Relaxed structures from a DFT study of these cases:
- B on Si's site with added H near the interface of SiO2 on Si(001)
- B on Si's site near the interface of SiO2 on Si(001)

They can include metastable forms and reference structures, such as a clean host or a free molecule. Learned potentials proposed many of the starting structures, and made any amorphous part.

A periodic cell (BH6O86Si165, charge +1), relaxed in r2SCAN:
258
Lattice="12.1738 0 0 0 12.1738 0 -0.3008 0.1299 29.8115" pbc="T T T"
O 0.972 8.318 0.01
O 5.975 6.063 0.108
Si 9.367 11.244 0.105
O 3.813 1.379 0.219
Si 2.466 8.942 0.409
Si 2.261 0.918 0.541
O 10.423 10.083 0.482
Si 4.485 5.545 0.64
Si 11.733 7.669 0.637
Si 7.122 10.56 0.627
Si 5.293 1.912 0.701
Si 11.912 3.904 0.737
Si 7.464 6.614 0.67
Si 9.563 3.278 0.893
O 9.882 0.3 1.01
Si 2.325 10.976 1.687
Si 3.524 7.333 1.831
Si 6.118 0.069 1.927
Si 7.208 8.584 1.934
Si 10.911 9.426 1.926
Si 1.119 2.427 1.954
Si 8.419 4.961 2.036
Si 12.107 5.861 1.991
Si 4.825 3.728 2.074
Si 9.664 1.387 2.217
Si 5.332 8.003 3.246
Si 0.518 10.409 3.171
Si 4.177 11.552 3.151
Si 2.923 3.132 3.32
Si 1.771 6.634 3.267
Si 9.043 9.086 3.335
Si 7.808 0.68 3.436
Si 6.648 4.278 3.412
Si 10.251 5.547 3.392
Si 11.584 1.774 3.452
Si 3.549 1.212 4.567
Si 5.999 6.173 4.647
Si 1.129 8.542 4.551
Si 4.756 9.797 4.636
Si 10.88 3.67 4.698
Si 2.37 4.909 4.729
Si 8.444 10.954 4.675
Si -0.049 12.102 4.73
Si 7.209 2.474 4.791
Si 9.656 7.337 4.766
Si 1.782 0.601 6.023
Si 5.335 1.828 6.026
Si 4.208 5.522 6.044
Si 11.525 7.965 6.028
Si 2.934 9.148 5.982
Si 6.598 10.362 6.02
Si 9.068 3.063 6.083
Si 0.524 4.298 6.052
Si 7.805 6.729 6.068
Si 10.261 11.549 6.056
Si 9.667 1.222 7.409
Si 1.146 2.446 7.375
Si 4.783 3.67 7.388
Si 8.435 4.894 7.419
Si -0.071 6.126 7.398
Si 3.573 7.344 7.387
Si 7.21 8.553 7.419
Si 10.88 9.749 7.428
Si 2.358 10.958 7.389
Si 5.989 12.189 7.388
Si 2.962 3.071 8.744
Si 7.821 0.632 8.75
Si 11.497 1.848 8.75
Si 6.608 4.26 8.767
Si 10.274 5.513 8.758
Si 1.756 6.718 8.755
Si 5.394 7.927 8.78
Si 9.043 9.14 8.786
Si 0.531 10.389 8.767
Si 4.173 11.567 8.754
Si -0.073 0.049 10.13
Si 3.565 1.24 10.099
Si 7.233 2.455 10.138
Si 10.897 3.68 10.115
Si 2.371 4.888 10.117
Si 6.004 6.08 10.143
Si 9.638 7.295 10.144
Si 1.121 8.54 10.097
Si 4.793 9.759 10.122
Si 8.437 10.994 10.118
Si 2.943 9.142 11.441
Si 1.754 0.661 11.49
Si 5.385 1.831 11.471
Si 9.071 3.088 11.489
Si 0.569 4.261 11.484
Si 4.174 5.481 11.522
Si 7.828 6.662 11.534
Si 11.476 7.92 11.467
Si 6.61 10.389 11.477
Si 10.262 11.626 11.474
Si -0.046 6.085 12.81
Si 3.564 7.347 12.834
Si 7.196 8.54 12.799
Si 10.832 9.761 12.777
Si 2.343 10.966 12.774
Si 9.695 1.293 12.857
Si 1.177 2.471 12.912
Si 4.805 3.642 12.873
Si 8.471 4.846 12.949
Si 6.003 12.213 12.854
Si 8.992 9.193 14.138
Si 0.504 10.337 14.082
Si 7.844 0.729 14.188
Si 1.725 6.718 14.231
Si 5.375 7.98 14.183
Si 4.142 11.552 14.154
Si 11.511 1.886 14.27
Si 3.022 2.991 14.348
Si 6.588 4.201 14.3
Si 10.387 5.476 14.251
Si 9.713 7.386 15.441
Si 2.686 5.009 15.499
Si 5.96 6.142 15.481
Si 1.07 8.559 15.525
Si 8.384 11.05 15.478
Si -0.093 12.125 15.461
Si 4.783 9.78 15.574
Si 3.597 1.084 15.678
Si 11.028 3.7 15.721
Si 7.168 2.375 15.769
Si 7.936 6.578 16.68
Si 2.841 9.323 16.825
Si 6.447 10.926 16.812
Si 10.301 11.381 16.777
Si 8.921 3.544 16.904
Si 11.289 8.416 16.862
Si 1.78 12.238 16.851
Si 5.549 1.052 17.041
O 8.293 5.049 17.122
Si 4.319 5.556 17.093
B 0.264 4.119 17.25
O 10.76 9.89 17.299
O 2.332 10.78 17.345
O 0.322 5.433 17.613
H 4.793 4.287 17.715
O 7.82 7.607 17.933
H 10.065 0.077 17.958
O 0.941 3.215 17.993
O 3.054 8.373 18.157
O 6.888 10.154 18.204
O 1.275 0.679 18.272
O 11.55 7.729 18.311
O 9.235 3.115 18.453
Si 4.144 7.3 18.706
Si 11.742 6.225 18.829
Si 7.026 8.674 18.85
Si 1.536 2.083 19.003
O 10.305 5.522 19.011
O 5.527 8.086 19
Si 4.553 1.39 19.213
O 3.147 2.26 19.165
Si 9.629 4.183 19.622
O 4.241 12.07 19.801
O 5.551 2.177 20.217
O 0.436 6.216 20.169
O 3.692 6.713 20.165
O 7.846 8.808 20.226
O 0.744 2.056 20.407
O 8.34 4.639 20.442
O 10.749 3.489 20.517
H 2.109 10.972 20.625
O 6.03 5.721 20.824
O 10.55 0.925 21.097
O 7.949 1.471 21.052
H 2.394 7.911 21.069
O 8.71 11.157 21.118
Si 3.43 11.404 21.071
Si 11.504 2.24 21.181
Si 4.677 6.364 21.437
Si 6.51 2.033 21.519
Si 8.137 9.706 21.548
Si 9.081 0.464 21.63
Si 7.229 4.924 21.557
Si 0.531 6.884 21.646
O 1.68 8.015 21.706
O 4.241 10.144 21.682
O 11.305 7.584 22.031
O 6.7 3.512 22.149
O 3.301 0.369 22.217
O 5.038 7.725 22.209
O 6.741 9.812 22.341
O 3.971 5.258 22.369
O 9.234 9.048 22.507
O 5.83 1.055 22.625
O 0.799 5.643 22.646
Si 5.24 9.281 22.605
O 11.758 2.655 22.72
O 7.75 5.842 22.782
O 9.015 0.561 23.245
Si 4.311 1.133 23.218
O 3.895 2.688 23.179
O 9.944 4.567 23.198
Si 10.408 8.212 23.21
Si 3.86 4.227 23.617
Si 10.979 3.512 23.858
Si 8.938 5.648 23.868
O 9.727 7.034 24.098
Si 1.068 5.292 24.193
O 11.317 9.112 24.209
O 4.977 9.441 24.201
O 2.439 4.473 24.33
O 11.284 0.237 24.451
Si 9.833 0.933 24.582
O 4.235 0.442 24.685
O -0.117 4.326 24.743
O 5.036 4.507 24.701
O 10.08 2.52 24.756
O 1.135 6.66 25.031
O 1.687 11.993 24.955
O 4.8 7.051 25.131
O 8.379 5.108 25.272
Si 5.429 8.506 25.454
O 7.056 8.484 25.597
Si 0.209 12.154 25.597
Si 11.18 9.364 25.816
Si 3.073 12.268 25.762
O 9.045 0.431 25.877
Si 4.94 5.624 25.873
O 9.583 9.418 26.056
O -0.253 10.742 26.281
Si 1.11 7.367 26.484
O 2.256 8.51 26.51
O 0.303 1.31 26.564
O 11.855 8.128 26.638
Si 8.076 9.254 26.604
O 2.9 1.388 26.731
O 3.294 10.997 26.73
Si 7.741 5.067 26.75
O 3.669 5.263 26.781
O 6.277 5.748 26.761
O 7.454 10.737 26.815
O 4.814 8.971 26.883
O 7.444 3.544 27.184
Si 8.274 12.083 27.176
Si 3.317 9.472 27.258
Si 1.547 1.922 27.455
O 1.743 3.543 27.616
O 1.368 6.198 27.596
O 7.269 1.023 27.758
Si 2.466 5.002 27.818
O 8.732 5.856 27.767
O 8.189 8.46 28.006
Si 7.281 2.504 28.402
O 9.327 11.72 28.351
Si 8.742 7.142 28.786
O 1.265 1.207 28.886
O 3.019 9.377 28.85
H -0.157 4.274 29.141
O 5.891 2.599 29.246
H 6.028 10.468 29.2
O 8.558 2.79 29.347
O 3.148 5.148 29.285
O 10.269 7.408 29.33

A periodic cell (BH6O86Si165, charge +1), relaxed in r2SCAN:
258
Lattice="12.1738 0 0 0 12.1738 0 -0.3008 0.1299 29.8115" pbc="T T T"
O 0.973 8.325 0.002
O 5.979 6.071 0.1
Si 9.366 11.244 0.115
O 3.814 1.386 0.215
Si 2.468 8.946 0.405
Si 2.264 0.921 0.54
O 10.418 10.076 0.479
Si 4.491 5.551 0.633
Si 11.735 7.672 0.628
Si 7.119 10.565 0.624
Si 5.295 1.92 0.691
Si 11.911 3.907 0.725
Si 7.468 6.618 0.664
Si 9.564 3.279 0.886
O 9.89 0.291 1.026
Si 2.325 10.98 1.681
Si 3.522 7.337 1.822
Si 6.116 0.078 1.919
Si 1.117 2.434 1.945
Si 7.207 8.589 1.927
Si 10.911 9.425 1.922
Si 8.419 4.965 2.028
Si 12.107 5.864 1.98
Si 4.827 3.735 2.064
Si 9.665 1.394 2.216
Si 4.175 11.562 3.142
Si 5.328 8.011 3.235
Si 0.514 10.419 3.161
Si 2.921 3.144 3.308
Si 1.767 6.642 3.256
Si 9.04 9.094 3.328
Si 7.804 0.691 3.429
Si 11.584 1.787 3.447
Si 6.647 4.287 3.403
Si 10.25 5.557 3.381
Si 1.123 8.552 4.538
Si 3.544 1.224 4.554
Si 5.994 6.182 4.634
Si 4.75 9.805 4.623
Si 10.877 3.682 4.69
Si 2.364 4.92 4.718
Si 8.44 10.965 4.664
Si 12.121 12.113 4.719
Si 7.204 2.485 4.782
Si 9.652 7.345 4.756
Si 1.777 0.616 6.01
Si 5.327 1.841 6.011
Si 0.52 4.312 6.044
Si 4.201 5.536 6.03
Si 11.52 7.977 6.016
Si 2.926 9.161 5.967
Si 6.591 10.374 6.004
Si 10.255 11.563 6.043
Si 9.064 3.076 6.072
Si 7.799 6.739 6.054
Si 9.661 1.236 7.396
Si 1.14 2.46 7.364
Si 4.774 3.685 7.37
Si 8.428 4.906 7.406
Si 12.094 6.141 7.388
Si 3.562 7.358 7.37
Si 7.202 8.565 7.4
Si 10.873 9.764 7.414
Si 2.352 10.974 7.372
Si 5.978 12.201 7.369
Si 7.809 0.642 8.728
Si 11.489 1.866 8.738
Si 2.958 3.088 8.73
Si 6.597 4.274 8.747
Si 10.263 5.529 8.748
Si 1.747 6.733 8.742
Si 0.524 10.411 8.749
Si 4.163 11.586 8.738
Si 5.382 7.948 8.756
Si 9.034 9.152 8.766
Si -0.08 0.068 10.117
Si 3.56 1.26 10.087
Si 7.215 2.463 10.111
Si 10.885 3.697 10.104
Si 2.359 4.902 10.105
Si 5.987 6.1 10.111
Si 9.624 7.312 10.133
Si 1.114 8.563 10.076
Si 4.783 9.779 10.102
Si 8.423 11.003 10.093
Si 11.471 7.946 11.443
Si 2.934 9.169 11.421
Si 10.246 11.634 11.444
Si 1.745 0.694 11.476
Si 5.381 1.844 11.462
Si 9.046 3.095 11.456
Si 0.557 4.278 11.475
Si 4.167 5.502 11.496
Si 7.796 6.688 11.508
Si 6.597 10.408 11.458
Si 9.665 1.296 12.819
Si 4.79 3.663 12.848
Si -0.048 6.116 12.786
Si 3.566 7.373 12.804
Si 7.17 8.564 12.788
Si 10.824 9.78 12.757
Si 2.342 11.001 12.75
Si 6.009 12.225 12.85
Si 1.151 2.491 12.919
Si 8.42 4.853 12.895
Si 0.499 10.386 14.048
Si 10.33 5.51 14.148
Si 8.978 9.209 14.109
Si 4.139 11.581 14.136
Si 7.853 0.729 14.195
Si 11.458 1.876 14.244
Si 1.735 6.768 14.204
Si 5.348 8.016 14.183
Si 3.019 3.026 14.329
Si 6.561 4.215 14.282
Si 9.671 7.379 15.381
Si 2.73 5.069 15.459
Si 5.931 6.163 15.464
Si 1.1 8.629 15.48
Si 8.409 11.043 15.488
Si -0.129 12.126 15.473
Si 10.862 3.723 15.608
Si 4.753 9.823 15.583
Si 3.602 1.119 15.652
Si 7.14 2.386 15.756
O 0.014 3.975 16.604
Si 7.911 6.594 16.672
Si 1.758 0.186 16.818
Si 11.333 8.304 16.754
Si 6.454 10.938 16.791
Si 10.331 11.254 16.828
Si 8.853 3.568 16.899
Si 2.805 9.441 16.87
Si 5.55 1.046 17.021
Si 4.292 5.618 17.107
O 8.234 5.072 17.159
O 10.794 9.743 17.318
O 2.284 10.905 17.394
H 4.745 4.349 17.742
B 0.454 4.391 17.837
O 7.806 7.65 17.899
O 11.749 7.392 18.018
H 10.106 12.079 18.041
O 1.235 1.014 18.117
O 3.042 8.475 18.191
O 6.892 10.19 18.197
O 9.242 3.108 18.418
O 1.361 3.635 18.508
Si 4.125 7.377 18.714
Si 11.832 5.979 18.806
Si 7.028 8.709 18.838
O 5.525 8.131 18.995
Si 1.678 2.174 19.145
O 10.286 5.515 19.062
Si 4.69 1.288 19.254
O 3.277 2.108 19.345
Si 9.648 4.136 19.623
O 4.437 11.955 19.837
O 5.713 2.099 20.205
O 0.449 6.258 20.177
O 3.709 6.749 20.166
O 7.856 8.82 20.21
O 10.806 3.393 20.442
O 0.823 1.955 20.498
O 8.364 4.549 20.472
H 2.181 11.026 20.546
O 6.05 5.696 20.794
O 8.062 1.516 21.139
H 2.396 7.952 21.127
O 8.707 11.161 21.109
Si 3.507 11.36 21.061
O 10.62 0.86 21.159
Si 11.557 2.19 21.201
Si 4.7 6.343 21.419
Si 8.131 9.711 21.54
Si 6.592 2.024 21.562
Si 7.242 4.907 21.554
Si 9.138 0.433 21.674
Si 0.52 6.905 21.652
O 4.194 10.04 21.691
O 1.672 8.032 21.756
O 11.291 7.606 22.026
O 3.394 0.323 22.208
O 6.692 3.517 22.179
O 5.091 7.673 22.231
O 3.981 5.227 22.329
O 6.722 9.82 22.312
O 9.214 9.057 22.517
Si 5.247 9.239 22.609
O 5.896 1.051 22.662
O 11.771 2.676 22.723
O 0.77 5.658 22.653
O 7.762 5.851 22.76
Si 4.365 1.116 23.224
O 3.917 2.663 23.163
O 9.951 4.577 23.194
Si 10.398 8.225 23.21
O 9.044 0.474 23.287
Si 3.865 4.207 23.588
Si 10.981 3.52 23.858
Si 8.941 5.657 23.858
O 9.724 7.044 24.1
Si 1.07 5.287 24.188
O 11.313 9.124 24.205
O 4.997 9.423 24.204
O 2.435 4.45 24.286
O 11.323 0.249 24.453
Si 9.863 0.92 24.599
O 4.268 0.442 24.697
O 10.074 2.516 24.734
O 5.031 4.502 24.679
O -0.118 4.33 24.753
O 1.171 6.647 25.037
O 1.719 11.99 24.962
O 4.808 7.044 25.132
O 8.371 5.112 25.258
Si 5.444 8.493 25.461
O 7.071 8.475 25.603
Si 0.24 12.152 25.6
Si 11.194 9.366 25.815
Si 3.103 12.269 25.771
O 9.093 0.437 25.909
Si 4.937 5.61 25.859
O 9.599 9.419 26.069
O -0.232 10.74 26.279
Si 1.127 7.366 26.482
O 2.27 8.513 26.51
O 0.325 1.309 26.563
O 11.871 8.124 26.625
Si 8.088 9.256 26.605
O 2.922 1.389 26.74
Si 7.742 5.066 26.739
O 3.323 10.997 26.737
O 3.66 5.249 26.76
O 6.269 5.728 26.756
O 7.467 10.742 26.802
O 4.83 8.962 26.888
O 7.462 3.541 27.176
Si 8.285 12.085 27.182
Si 3.334 9.47 27.26
Si 1.563 1.921 27.457
O 1.747 3.542 27.618
O 1.377 6.203 27.603
O 7.269 1.022 27.75
Si 2.47 5 27.813
O 8.727 5.867 27.752
O 8.191 8.472 28.014
Si 7.285 2.504 28.393
O 9.325 11.722 28.365
Si 8.745 7.147 28.78
O 1.27 1.205 28.885
O 3.03 9.378 28.851
H -0.161 4.28 29.13
O 5.892 2.604 29.234
H 6.033 10.479 29.192
O 8.559 2.782 29.344
O 3.163 5.148 29.274
O 10.274 7.409 29.32

A periodic cell (BH6O86Si165, charge +1), relaxed in HSE06:
258
Lattice="12.1738 0 0 0 12.1738 0 -0.3008 0.1299 29.8115" pbc="T T T"
O 0.974 8.328 0.039
O 5.984 6.082 0.133
Si 9.378 11.264 0.125
O 3.824 1.375 0.255
Si 2.467 8.954 0.423
O 10.438 10.117 0.516
Si 2.271 0.924 0.567
Si 4.493 5.559 0.648
Si 5.304 1.913 0.72
Si 7.471 6.628 0.691
Si 11.732 7.684 0.658
Si 7.136 10.571 0.652
Si 11.915 3.913 0.77
Si 9.569 3.297 0.925
O 9.871 0.331 1.018
Si 2.332 10.982 1.707
Si 3.528 7.344 1.84
Si 6.125 0.075 1.95
Si 10.918 9.439 1.947
Si 1.125 2.435 1.975
Si 12.11 5.876 2.011
Si 7.215 8.596 1.955
Si 4.831 3.739 2.078
Si 8.424 4.98 2.06
Si 9.666 1.402 2.237
Si 0.528 10.416 3.189
Si 4.184 11.557 3.165
Si 2.932 3.143 3.329
Si 1.777 6.644 3.278
Si 5.334 8.013 3.256
Si 6.65 4.288 3.423
Si 10.257 5.56 3.41
Si 9.049 9.094 3.352
Si 7.813 0.688 3.455
Si 11.59 1.779 3.465
Si 3.555 1.221 4.573
Si 1.137 8.548 4.562
Si 4.76 9.804 4.647
Si 10.885 3.677 4.703
Si 2.376 4.918 4.736
Si 6.001 6.182 4.653
Si 8.449 10.961 4.688
Si -0.044 12.108 4.742
Si 7.212 2.485 4.8
Si 9.662 7.347 4.781
Si 1.788 0.61 6.027
Si 5.339 1.835 6.029
Si 4.213 5.531 6.049
Si 11.533 7.974 6.036
Si 2.94 9.155 5.989
Si 6.602 10.369 6.026
Si 9.073 3.073 6.086
Si 0.529 4.305 6.054
Si 7.808 6.737 6.072
Si 10.265 11.557 6.064
Si 9.67 1.231 7.409
Si 1.149 2.454 7.373
Si 4.787 3.677 7.387
Si 8.439 4.902 7.419
Si -0.066 6.133 7.397
Si 3.578 7.351 7.39
Si 7.213 8.56 7.421
Si 10.884 9.757 7.432
Si 2.362 10.966 7.39
Si 5.992 12.198 7.387
Si 7.823 0.64 8.746
Si 11.5 1.856 8.745
Si 2.965 3.078 8.739
Si 6.612 4.266 8.762
Si 10.278 5.519 8.754
Si 1.759 6.723 8.751
Si 5.399 7.934 8.777
Si 9.048 9.146 8.784
Si 0.535 10.399 8.766
Si 4.177 11.575 8.75
Si -0.071 0.058 10.124
Si 3.566 1.248 10.091
Si 7.235 2.462 10.131
Si 10.898 3.686 10.107
Si 2.374 4.893 10.109
Si 6.009 6.085 10.135
Si 9.642 7.299 10.138
Si 1.123 8.545 10.089
Si 4.796 9.767 10.113
Si 8.441 11.002 10.109
Si 2.946 9.151 11.424
Si 1.754 0.672 11.481
Si 5.386 1.837 11.458
Si 9.073 3.093 11.477
Si 0.571 4.265 11.47
Si 4.178 5.487 11.505
Si 7.833 6.664 11.522
Si 11.48 7.925 11.456
Si 6.613 10.398 11.463
Si 10.264 11.634 11.463
Si 9.696 1.299 12.844
Si -0.049 6.083 12.794
Si 3.57 7.355 12.809
Si 7.202 8.546 12.777
Si 10.834 9.767 12.759
Si 2.344 10.973 12.755
Si 6.008 12.22 12.839
Si 1.171 2.479 12.904
Si 4.806 3.649 12.857
Si 8.473 4.847 12.936
Si 8.995 9.2 14.112
Si 0.508 10.343 14.058
Si 4.143 11.56 14.127
Si 7.845 0.736 14.173
Si 10.387 5.474 14.233
Si 1.728 6.737 14.196
Si 5.38 7.989 14.151
Si 11.507 1.889 14.261
Si 3.025 2.989 14.328
Si 6.589 4.199 14.279
Si 2.757 5.045 15.438
Si 5.964 6.149 15.443
Si 9.711 7.389 15.408
Si -0.094 12.123 15.443
Si 1.075 8.568 15.499
Si 4.787 9.788 15.536
Si 8.389 11.055 15.454
Si 3.595 1.081 15.659
Si 11.008 3.698 15.713
Si 7.156 2.375 15.754
Si 7.936 6.586 16.647
Si 11.293 8.407 16.822
Si 2.853 9.324 16.791
Si 6.447 10.931 16.775
Si 10.306 11.367 16.757
Si 1.781 12.23 16.828
Si 8.9 3.549 16.882
Si 5.541 1.043 17.021
O 8.279 5.056 17.086
Si 4.342 5.566 17.076
B 0.248 4.09 17.243
O 10.764 9.876 17.266
O 2.345 10.776 17.308
O 0.348 5.395 17.615
H 4.801 4.283 17.673
O 0.945 3.172 17.938
O 7.817 7.617 17.895
H 10.072 12.229 17.944
O 3.076 8.368 18.114
O 6.88 10.155 18.164
O 1.286 0.656 18.256
O 11.558 7.701 18.258
O 9.196 3.123 18.433
Si 4.161 7.308 18.685
Si 11.743 6.209 18.8
Si 7.034 8.684 18.818
Si 1.538 2.065 18.977
O 10.309 5.502 18.97
O 5.54 8.088 18.981
O 3.146 2.247 19.145
Si 4.546 1.369 19.205
Si 9.617 4.182 19.598
O 4.221 12.063 19.808
O 3.708 6.718 20.14
O 5.558 2.146 20.199
O 0.407 6.221 20.155
O 7.859 8.83 20.187
O 0.731 2.054 20.371
O 8.352 4.665 20.435
O 10.731 3.47 20.482
H 2.096 10.973 20.658
O 6.046 5.742 20.821
H 2.387 7.907 21.019
O 10.548 0.92 21.093
O 7.947 1.457 21.068
O 8.714 11.157 21.127
Si 3.422 11.407 21.09
Si 11.498 2.237 21.155
Si 4.683 6.368 21.419
Si 6.506 2.025 21.51
Si 7.235 4.928 21.547
Si 8.135 9.702 21.526
Si 9.087 0.46 21.641
Si 0.522 6.912 21.618
O 1.66 8.05 21.63
O 4.236 10.153 21.703
O 11.304 7.608 22.023
O 6.695 3.513 22.109
O 3.304 0.377 22.229
O 5.014 7.726 22.205
O 3.98 5.25 22.334
O 6.735 9.792 22.308
O 9.221 9.035 22.487
O 5.824 1.071 22.632
O 0.818 5.689 22.628
Si 5.238 9.277 22.604
O 11.758 2.668 22.686
O 7.746 5.818 22.793
Si 4.309 1.146 23.229
O 3.892 2.697 23.185
O 9.947 4.569 23.195
Si 10.397 8.217 23.201
O 9.038 0.559 23.254
Si 3.866 4.241 23.598
Si 10.992 3.519 23.835
Si 8.941 5.642 23.87
O 9.721 7.033 24.079
Si 1.078 5.318 24.169
O 11.293 9.118 24.206
O 5.001 9.435 24.202
O 2.449 4.504 24.303
O 11.302 0.251 24.467
Si 9.851 0.942 24.59
O 4.234 0.461 24.697
O 10.105 2.528 24.742
O -0.099 4.339 24.704
O 5.04 4.533 24.674
O 1.145 6.673 25.024
O 1.695 12.003 24.972
O 4.805 7.064 25.159
O 8.403 5.111 25.286
Si 5.436 8.517 25.471
O 7.058 8.504 25.629
Si 0.219 12.156 25.615
Si 11.181 9.362 25.815
Si 3.078 12.28 25.777
O 9.066 0.451 25.889
Si 4.947 5.623 25.868
O 9.591 9.411 26.078
O -0.249 10.738 26.276
Si 1.123 7.371 26.477
O 2.262 8.518 26.519
O 0.316 1.299 26.595
O 11.868 8.128 26.626
Si 8.085 9.268 26.628
O 6.287 5.739 26.748
O 3.293 11.007 26.739
O 2.907 1.393 26.75
Si 7.755 5.075 26.759
O 3.686 5.233 26.776
O 7.481 10.758 26.828
O 4.811 8.993 26.889
O 7.463 3.559 27.21
Si 8.3 12.102 27.191
Si 3.314 9.484 27.269
Si 1.557 1.923 27.478
O 1.753 3.545 27.636
O 1.391 6.197 27.579
O 7.301 1.044 27.772
Si 2.484 5.001 27.818
O 8.729 5.882 27.775
O 8.193 8.479 28.031
Si 7.298 2.519 28.425
O 9.341 11.732 28.371
Si 8.745 7.158 28.803
O 1.282 1.217 28.911
O 3.011 9.39 28.858
H -0.159 4.277 29.173
H 6.041 10.481 29.227
O 5.905 2.588 29.265
O 3.167 5.172 29.28
O 8.562 2.823 29.377
O 10.268 7.422 29.353
